DFT results

| crystal | symmetry | method | remark | formation energy referenced to the R-3m phases of Rh₄Co and Rh₄Ni [meV per atom] |
|---|---|---|---|---|
| Rh8CoNi | P2/m | optB88-vdW | doubtful: it includes the strain energy of another functional's geometry | 0.616 |